Simulation summary

formula & symmetry & theory & result \\
\hline
triclinic C2 In12 N1 P3 & P1, no. 1 & PET-MAD-S 1.6 (machine-learned potential) & Voigt–Reuss–Hill shear modulus 20.34 GPa; isotropic Young's modulus in the Voigt–Reuss–Hill (VRH) scheme 54.57 GPa; maximum zone-centre phonon frequency ω_max of the modelled cell 436.0 cm⁻¹; energy relative to the composition-weighted average of In6CN2 and In6CP2 in their C2/m forms 14.10 meV per atom; Poisson's ratio (Voigt–Reuss–Hill average) 0.341; longitudinal sound speed in the polycrystalline material 3.550 km/s \\
tetragonal Hg4 S5 Zn1 & I-4m2, no. 119 & DFT (PBEsol) & Voigt–Reuss–Hill shear modulus 18.04 GPa; isotropic Young's modulus in the Voigt–Reuss–Hill (VRH) scheme 49.48 GPa; c11 92.96 GPa; c12 40.26 GPa; c13 58.02 GPa; c33 79.75 GPa \\
monoclinic Co1 Fe1 Ni3 Pt3 & C2/m, no. 12 & MACE-MPA-0 (machine-learned potential) & Voigt–Reuss–Hill shear modulus 97.90 GPa; isotropic Young's modulus in the Voigt–Reuss–Hill (VRH) scheme 256.1 GPa; maximum zone-centre phonon frequency ω_max of the modelled cell 250.6 cm⁻¹; Poisson's ratio (Voigt–Reuss–Hill average) 0.308; longitudinal sound speed in the polycrystalline material 5.043 km/s; transverse sound velocity vt of the polycrystalline aggregate 2.656 km/s \\
tetragonal Cr1 Nb1 Ru1 Ta1 & P4mm, no. 99 & MACE-MPA-0 (machine-learned potential) & Voigt–Reuss–Hill shear modulus 92.97 GPa; isotropic Young's modulus in the Voigt–Reuss–Hill (VRH) scheme 248.1 GPa; c11 426.1 GPa; c12 160.2 GPa; c13 164.0 GPa; c33 420.5 GPa \\
rhombohedral Ge4 Mo1 Ru3 & R3, no. 146 & PET-OMAD-S (machine-learned potential) & Voigt–Reuss–Hill shear modulus 86.93 GPa; isotropic Young's modulus in the Voigt–Reuss–Hill (VRH) scheme 224.9 GPa; maximum zone-centre phonon frequency ω_max of the modelled cell 301.4 cm⁻¹; energy relative to the composition-weighted average of RuGe and MoGe in their P213 forms 25.82 meV per atom; Poisson's ratio (Voigt–Reuss–Hill average) 0.293; longitudinal sound speed in the polycrystalline material 5.455 km/s \\
orthorhombic Ni1 Ta4 V1 & Amm2, no. 38 & PET-OMat-S (machine-learned potential) & Voigt–Reuss–Hill shear modulus 46.90 GPa; isotropic Young's modulus in the Voigt–Reuss–Hill (VRH) scheme 129.9 GPa; maximum zone-centre phonon frequency ω_max of the modelled cell 233.9 cm⁻¹; energy relative to the composition-weighted average of V5Ni and Ta5Ni in their Cmmm forms 8.301 meV per atom; Poisson's ratio (Voigt–Reuss–Hill average) 0.385; longitudinal sound speed in the polycrystalline material 4.206 km/s \\
hexagonal C2 Nb4 Sn1 Zn1 & P-6m2, no. 187 & PET-MAD-S 1.6 (machine-learned potential) & Voigt–Reuss–Hill shear modulus 69.90 GPa; isotropic Young's modulus in the Voigt–Reuss–Hill (VRH) scheme 180.4 GPa; c11 231.2 GPa; c12 81.99 GPa; c13 119.7 GPa; c33 186.7 GPa \\
rhombohedral Ba2 O9 Pb1 Sc4 & R-3m, no. 166 & MACE-MPA-0+D3(BJ) (machine-learned potential) & Voigt–Reuss–Hill shear modulus 67.43 GPa; isotropic Young's modulus in the Voigt–Reuss–Hill (VRH) scheme 172.6 GPa; c11 237.0 GPa; c12 84.94 GPa; c13 65.03 GPa; c33 272.2 GPa \\
orthorhombic In1 S1 Y3 & Cmcm, no. 63 & PET-OMat-S (machine-learned potential) & Voigt–Reuss–Hill shear modulus 31.15 GPa; isotropic Young's modulus in the Voigt–Reuss–Hill (VRH) scheme 80.22 GPa; Poisson's ratio (Voigt–Reuss–Hill average) 0.288; longitudinal sound speed in the polycrystalline material 4.492 km/s; transverse sound velocity vt of the polycrystalline aggregate 2.452 km/s; Debye temperature from elastic constants 273.0 K \\
cubic Co11 Pb4 Si1 & Pm-3m, no. 221 & DFT (PBEsol) & Voigt–Reuss–Hill shear modulus 26.37 GPa; isotropic Young's modulus in the Voigt–Reuss–Hill (VRH) scheme 75.07 GPa; c11 187.6 GPa; c12 151.8 GPa; c44 34.20 GPa; maximum zone-centre phonon frequency ω_max of the modelled cell 260.4 cm⁻¹ \\
wurtz-stannite Ag2CdSiS4 & - & DFT (PBEsol) & Voigt–Reuss–Hill shear modulus 17.99 GPa; isotropic Young's modulus in the Voigt–Reuss–Hill (VRH) scheme 49.48 GPa; Poisson's ratio (Voigt–Reuss–Hill average) 0.375 \\
Na3AgAl2B2S8 & C2 & MACE-MPA-0 (machine-learned potential) & Voigt–Reuss–Hill shear modulus 20.69 GPa; isotropic Young's modulus in the Voigt–Reuss–Hill (VRH) scheme 54.79 GPa; maximum zone-centre phonon frequency ω_max of the modelled cell 586.5 cm⁻¹; Poisson's ratio (Voigt–Reuss–Hill average) 0.324; longitudinal sound speed in the polycrystalline material 5.425 km/s; transverse sound velocity vt of the polycrystalline aggregate 2.768 km/s \\
tetragonal Cd4 Hg1 O5 & I4/m, no. 87 & SevenNet-0 (machine-learned potential) & Voigt–Reuss–Hill shear modulus 37.01 GPa; isotropic Young's modulus in the Voigt–Reuss–Hill (VRH) scheme 101.3 GPa; c11 170.5 GPa; c12 102.8 GPa; c13 108.8 GPa; c33 173.6 GPa \\
monoclinic Ag2 Co1 Cu3 Ni6 Sn4 & Cm, no. 8 & PET-OMat-S (machine-learned potential) & Voigt–Reuss–Hill shear modulus 38.24 GPa; isotropic Young's modulus in the Voigt–Reuss–Hill (VRH) scheme 104.6 GPa; maximum zone-centre phonon frequency ω_max of the modelled cell 226.7 cm⁻¹; energy relative to the composition-weighted average of Ni3AgCu2Sn2 and Ni3AgCo2Sn2 in their Pm forms 9.461 meV per atom; Poisson's ratio (Voigt–Reuss–Hill average) 0.367; longitudinal sound speed in the polycrystalline material 4.398 km/s \\
monoclinic Ge3 S1 Se3 Sn3 Te2 & Cm, no. 8 & PET-OMat-S (machine-learned potential) & Voigt–Reuss–Hill shear modulus 16.05 GPa; isotropic Young's modulus in the Voigt–Reuss–Hill (VRH) scheme 40.99 GPa; maximum zone-centre phonon frequency ω_max of the modelled cell 223.6 cm⁻¹; energy relative to the composition-weighted average of Sn3Ge3Se4Te2 and Sn3Ge3S4Te2 in their Cm forms -1.516 meV per atom; Poisson's ratio (Voigt–Reuss–Hill average) 0.277; longitudinal sound speed in the polycrystalline material 3.062 km/s \\
rhombohedral Co1 Pt4 & R-3m, no. 166 & PET-OMat-S (machine-learned potential) & Voigt–Reuss–Hill shear modulus 67.19 GPa; isotropic Young's modulus in the Voigt–Reuss–Hill (VRH) scheme 182.8 GPa; c11 351.6 GPa; c12 170.9 GPa; c13 151.1 GPa; c33 320.0 GPa \\